Simulation summary

Q: What does r2SCAN with semicore states give for an O atom (bonded to 1 In and 2 Ga at 1.89 to 2.11 Å) in amorphous indium gallium oxide with an atomic In:Ga ratio of 2:1 (quenched sample no. 8, free of defects) (remark: such values missed their lab check; a learned potential made the glass)?
A: The ¹⁷O quadrupolar coupling constant C_Q is 4.57 MHz.

Q: What does r2SCAN give for SiC (space group P63mc) (6H polytype, in shear on (0001) along [1-100], other stresses relaxed)?
A: The Si-C bond length (most elongated bond of this type) under a shear strain of 17.5% is 1.966 Å, the Si-C bond length (most elongated bond of this type) under a shear strain of 21% is 1.990 Å, the Si-C bond length (most elongated bond of this type) under a shear strain of 24.5% is 2.019 Å, the Si-C bond length (most elongated bond of this type) under a shear strain of 26.2% is 2.042 Å and the Si-C bond length (most elongated bond of this type) under a shear strain of 26.7% is 2.047 Å.

Task: estimate the HSE06 result for In replacing Hf near the interface of an amorphous HfO2 layer on amorphous In2O3 (d = 2.2 Å from interface 1 into a-HfO2, local coordination 6 × O) (remark: one site in one model).
Answer: spin-only total magnetic moment of the supercell, charge state 0 1 μ_B, d_min of the In atom (bond to O, q = 0) 2.097 Å, q_IAO(In), charge state 0 1.18 e and Hirshfeld spin moment of the O atom carrying the most spin, charge state 0 0.58 μ_B

Q: What does RPBE//r2SCAN+rVV10 give for the etch step *TiF + *O + HF(g) + HF(g) → *TiF-F + *O-H + HF(g), where F is shared with Ti (HF splitting its H-F bond over TiF and O, with a second HF as the proton's relay) on fluorinated anatase TiO2(101), with 5.2 terminal F and 5.2 bridging F per nm² (at a site with one Ti that starts bonded to O at 1.86, O at 1.93, O at 1.93, O at 1.96, O at 2.00 and F at 1.98 Å, 1.16 nm² cell) (remark: not checked against measurements; an adsorbed atom ends beneath the surface)?
A: The energy of the separated products relative to the separated reactants for the best site found is 1.13 eV.

Q: What does rev-vdW-DF2 give for an ordered monolayer of the thiol C18H38S (R-SH → RS* + ½ H2, R = octadecyl) on bare WC(0001), ending in W (1-molecule cell, 4.55 molecules/nm²) (remark: this kind of calculation missed its lab check; such tilts were far too large)?
A: The cant angle of the chains from the surface normal is 39 degrees.

Q: What does RPBE on r2SCAN geometries give for Ga at the Si position (Ga_Si) in Ni3Si (space group Pm-3m) (remark: not checked against measurements)?
A: The solution energy of Ga relative to bulk Ga and bulk Si is 0.58 eV.

Q: What does r2SCAN give for polar orthorhombic (Pca21) ZrO2 with Sn on 6.25% of the cation sites ((001) film at +2% biaxial strain, one quasi-random Zr30Sn2O64 cell) (remark: not checked against measurements)?
A: The unit-cell parameter a is 5.403 Å, the unit-cell dimension along the b axis is 5.169 Å and the c-axis length is 5.053 Å.

Task: estimate the transition-state theory on RPBE//r2SCAN+rVV10 result for the reaction O-Zr(NMe2)3* + H2O → O-Zr(NMe2)2(OH)* + HNMe2 (co-reactant's ligand exchange; following O-H* + Zr(NMe2)4 → O-Zr(NMe2)3* + HNMe2; the grafted Zr is bonded to two O and one OH of the surface) on hydroxylated monoclinic ZrO2(001) surface bearing 7.5 bridging OH per nm² (1.07 nm² supercell) (remark: r2SCAN+rVV10 missed its lab check on barriers; a higher saddle may lie on the way; a lower path may exist; the barrier may be largely the molecule's release from another site).
Answer: log10 of the pseudo-first-order rate constant (s⁻¹) for reaction of a free site with the gas at 1 Torr and 100 °C -9.9, log10 of the pseudo-first-order rate constant (s⁻¹) for reaction of a free site with the gas at 1 Torr and 200 °C -7.5, log10 of the pseudo-first-order rate constant (s⁻¹) for reaction of a free site with the gas at 1 Torr and 300 °C -5.9 and log10 of the pseudo-first-order rate constant (s⁻¹) for reaction of a free site with the gas at 1 Torr and 400 °C -4.7

Q: What does BEEF-vdW on rev-vdW-DF2 geometries give for an ordered monolayer of the sulfonic acid C6H6O3S (R-SO3H → RSO3* + H*, R = phenyl, H* on a surface anion) on uncoated AlN(10-10) substrate (2-molecule cell, 2.59 molecules/nm²) (remark: this kind of calculation missed its lab check; such changes were mostly too negative)?
A: The change in work function after coating, taken as the vacuum-level step with band bending neglected is -0.88 eV.

Task: estimate the HSE06 on r2SCAN geometries result for Zn2SnO4 (P4122) with Ti at 3.1×10²¹ cm⁻³ on 12.5% of Zn sites (periodic supercell, dopant charge state q = 0, site next to 6 O, undoped r2SCAN cell parameters, SOC not included) (remark: not checked against measurements; unreliable, as the coarse k-mesh may polarize the carriers falsely).
Answer: conduction band edge spin splitting (minority minus majority) -0.002 eV

Q: What does r2SCAN+rVV10 give for the band of the bend of NH bonded to two Si (mixed with the antisymmetric Si-N stretch of NH bonded to two Si; the higher in wavenumber of 2 such; one mode per cell) at the reacting site before the step N-HfCl(NH2)2* + NH3 → N-Hf(NH2)3* + HCl (earlier: HfCl4 binds at N-H and loses Cl as HCl, then NH3 replaces the grafted group's Cl with NH2, releasing HCl (twice)) on β-Si3N4(0001) covered with NH2 (6.0 nm⁻²) and NH (6.0 nm⁻²) (cell area 1.5 nm²) (remark: not checked against measurements)?
A: The IIR per cell (E ⊥ surface) is 3.7 km/mol.

Q: What does HSE06 give for a Ga atom (bonded to 2 O at 1.81 to 1.85 Å, 1 N at 2.20 Å and 1 Si at 2.48 Å; 1.3 Å from the defect's centre; 1.4 Å into the amorphous SiO2 from the interface at the N face (000-1) of GaN) at an O vacancy (charge 0; 1.7 Å into the amorphous SiO2 from the interface at the N face (000-1) of GaN) in a stack of SiO2 on the polar faces of GaN (remark: one small model of the interface)?
A: The ground-state Ga partial charge from intrinsic atomic orbitals is 0.75 e.

Task: estimate the harmonic transition-state theory on r2SCAN+rVV10//rev-vdW-DF2 result for the dissociation of adsorbed N2H4 into adsorbed NH2NH and H on Mo(110) at an EtCp precoverage of 2.3 nm⁻² (surface cell area 1.75 nm²) (remark: the same calculation in rev-vdW-DF2 missed its lab check on clean surfaces' barriers; any barrier to entering the layer is left out).
Answer: log10(reaction probability per collision from the gas) at 300 °C, site blocking by the layer ignored 0.0

Task: estimate the r2SCAN result for mode I cleavage on (0001) in TiSi2 (space group P6222) (C40-type, cleavage between two mixed Ti–Si planes spaced 2.19 Å apart) (remark: not checked against measurements).
Answer: relaxed cleavage energy (sum over both faces, 1×1 cell) 3.74 J m⁻², unrelaxed work of separation (both surfaces combined) 3.81 J m⁻², ideal cleavage strength (rigid separation) 31.9 GPa, critical opening δc at peak cohesive stress 0.49 Å and rigid W_sep per broken bond 0.76 eV

Task: estimate the DD-r2SCAN result for Ru at the Ge position (Ru_Ge) in rutile GeO2 (net magnetization 3 μB (q = +1), 2 μB (q = 0)) (remark: such values missed their lab check).
Answer: Eem for electron capture at q = +1 (vertical, if radiative) 2.79 eV, vertical photoionisation energy for electron release from charge state 0 4.29 eV, vertical photoluminescence energy for hole capture at charge 0 0.71 eV and vertical hole photoionization energy of the defect in charge state +1 2.21 eV

Q: What does r2SCAN+rVV10 give for the ligand transfer F* + AlCl3 → Cl* + AlFCl2, which hands Cl to a top Mg atom (originally bonded to 5 F) on (110) MgF2 surface (1.58 nm² surface cell) (remark: not checked against measurements)?
A: The energy of the most stable bound state found, relative to the separated reactants is -2.74 eV.

Task: estimate the r2SCAN ΔSCF on r2SCAN+rVV10 geometries result for a C atom (bonded to H and 2 O) of intact adsorbed HCOOH on fluorinated monoclinic HfO2(001) surface with 7.6 bridging F atoms per nm² (surface coverage 0.95 nm⁻²) (remark: not checked against measurements; one of several forms of this termination; the surface is metastable, as it has a lower form; less sure, as electrons probably drifted into a level that the hole pulls down).
Answer: C 1s binding energy shift vs. gaseous HCOOH (reference C bonded to H and 2 O) -0.40 eV and final-state effect on the C 1s BE shift, referenced to C bonded to H and 2 O in the gas-phase HCOOH molecule -1.69 eV

Task: estimate the RPBE result for an O vacancy near the interface of SiO2 on the polar faces of Al0.25Ga0.75N (3.0 Å into the amorphous SiO2 from interface 1, the metal face, (0001), of Al0.25Ga0.75N against SiO2, total charge 0, reaction: Si-Si + H2O → Si-OH + H-Si) (remark: one path at one site in one model; may include a change elsewhere in the stack; not checked against measurements).
Answer: activation energy of the forward reaction 3.05 eV, reverse barrier 2.53 eV and energy change of the reaction (products minus reactants) 0.52 eV

Q: What does HISS give for C replacing O, plus added H, near the interface of an amorphous Al2O3 layer on amorphous InGaZnO4 (depth in a-InGaZnO4 = 6.3 Å, relative to interface 2) (remark: one site in one model; one charge is only metastable; the glass itself may hold the carrier; the passivant doesn't stay bonded at the defect; the defect moves or rebonds away from this site; includes a wider rearrangement of the stack; an unsure charge correction; its depth differs with its charge; the same calculation in HSE06 missed its lab check)?
A: The (+7/+1) charge transition level above the a-InGaZnO4 VBM is 4.08 eV.

Task: estimate the optB88-vdW//rev-vdW-DF2 result for the reaction Si3H8* → SiH3SiH2* + SiH3* on Ni-terminated δ-Ni2Si(100) (axes b < a < c) precovered with 2.9 PF3 per nm² (surface cell area 1.05 nm²) (remark: the same calculation in rev-vdW-DF2 missed its lab check on clean surfaces' barriers; the layer rearranges into a higher form than its reference, and a lower one may exist; the barrier may be too low, as DFT didn't follow the whole path).
Answer: reverse barrier referenced to the products adsorbed separately 1.31 eV and saddle-point energy with respect to the gaseous reactant -2.60 eV

Task: estimate the ωB97M-V/SMD//B3LYP-D4 result for the aqueous oxidation of the Si-H bond of SiH(NH2)2-H (a cluster model of H-rich nitride or polysilazane) by H2O2 (extra explicit H2O: 3, etchant: 1 mol/L, reaction type: multistep oxidation) (remark: this method missed its lab check; the change with temperature is unreliable).
Answer: Gibbs free energy barrier at 80 °C (largest rise from the reactants or any preceding minimum) 77.7 kJ/mol and log10 of the per-bond transition state theory rate in s⁻¹ at 80 °C in 1 M etchant 1.4

Q: What does rev-vdW-DF2 give for SiH2CH3 adsorbed on Si-terminated CoSi2(111) precovered with 3.4 acac per nm² (1.49 nm² cell, acac: acetylacetonate) (remark: the surface itself rearranges; the layer has a lower arrangement that the search missed)?
A: The d_min(Si_ads-Si_surf) is 2.31 Å, the length of the longest C-H bond within the adsorbed species is 1.10 Å, the adsorbate C–Si bond length is 1.88 Å and the length of the longest Si-H bond within the adsorbed species is 1.49 Å.

Q: What does optB88-vdW//rev-vdW-DF2 give for the reaction Mo(NH2)(PF3)* → Mo(PF3)* + NH2* on Mo/N-terminated β-Mo2N(001) (remark: the same calculation in rev-vdW-DF2 missed its lab check; only an estimate, as no saddle converged; the top lies below the separated reactants or products)?
A: The forward barrier Ea,fwd, referenced to the adsorbed reactant is 0.22 eV.

Q: What does r2SCAN+rVV10//rev-vdW-DF2 give for the bond-breaking step (CH3)2NNH2* → N(CH3)2* + NH2* on Rh(111) with a pre-adsorbed (Cp) layer of 1.9 nm⁻² (surface cell area 1.57 nm²) (remark: the same calculation in rev-vdW-DF2 missed its lab check on clean surfaces' barriers; any barrier to entering the layer is left out; the slab's lower magnetic state isn't used)?
A: The saddle-point energy with respect to the gaseous reactant is -1.12 eV.